Computed values

r²SCAN+U gives YCrIrO6 (space group P-31c, no. 163) a rms displacement at 298 K (O, c) of 0.085 Å and a rms displacement at 298 K (O, perpendicular to c) of 0.077 Å.
r²SCAN predicts that SrPdIn2 (space group Cmcm, no. 63) has a rms displacement at 298 K (Sr, a) of 0.112 Å, a rms displacement at 298 K (Sr, b) of 0.103 Å, a rms displacement at 298 K (Sr, c) of 0.114 Å, a rms displacement at 298 K (Pd, a) of 0.097 Å, a rms displacement at 298 K (Pd, b) of 0.106 Å and a rms displacement at 298 K (Pd, c) of 0.102 Å.
r²SCAN+U predicts that CrP3O9 (space group P21/c, no. 14) has a rms displacement at 298 K (Cr, a) of 0.067 Å, a rms displacement at 298 K (Cr, b) of 0.072 Å, a rms displacement at 298 K (Cr, c) of 0.068 Å, a rms displacement at 298 K (P, a) of 0.082 Å, a rms displacement at 298 K (P, b) of 0.078 Å and a rms displacement at 298 K (P, c) of 0.076 Å.
r²SCAN+U predicts that CsFeMo2O8 (space group P-3) has a rms displacement at 298 K (O, c) of 0.166 Å and a rms displacement at 298 K (O, perpendicular to c) of 0.138 Å.
r²SCAN predicts that Fe6GaGe (space group P4/mmm, no. 123) has a rms displacement at 298 K (Fe, c) of 0.070 Å, a rms displacement at 298 K (Fe, perpendicular to c) of 0.070 Å, a rms displacement at 298 K (Ga, c) of 0.068 Å, a rms displacement at 298 K (Ga, perpendicular to c) of 0.069 Å, a rms displacement at 298 K (Ge, c) of 0.069 Å and a rms displacement at 298 K (Ge, perpendicular to c) of 0.068 Å.
r²SCAN predicts that CaYP7O20 (space group C2/c) has a rms displacement at 298 K (P, a) of 0.098 Å, a rms displacement at 298 K (P, b) of 0.099 Å, a rms displacement at 298 K (P, c) of 0.101 Å, a rms displacement at 298 K (O, a) of 0.149 Å, a rms displacement at 298 K (O, b) of 0.148 Å and a rms displacement at 298 K (O, c) of 0.144 Å.
r²SCAN+rVV10 gives CsNaPH (space group P3m1, no. 156) a rms displacement at 298 K (Cs, c) of 0.166 Å, a rms displacement at 298 K (Cs, perpendicular to c) of 0.161 Å, a rms displacement at 298 K (Na, c) of 0.189 Å, a rms displacement at 298 K (Na, perpendicular to c) of 0.153 Å, a rms displacement at 298 K (P, c) of 0.174 Å and a rms displacement at 298 K (P, perpendicular to c) of 0.132 Å.
r²SCAN+U predicts that LiMnBO3 (space group P-6) has a rms displacement at 298 K (Li, c) of 0.117 Å, a rms displacement at 298 K (Li, perpendicular to c) of 0.101 Å, a rms displacement at 298 K (Mn, c) of 0.094 Å, a rms displacement at 298 K (Mn, perpendicular to c) of 0.087 Å, a rms displacement at 298 K (B, c) of 0.085 Å and a rms displacement at 298 K (B, perpendicular to c) of 0.076 Å.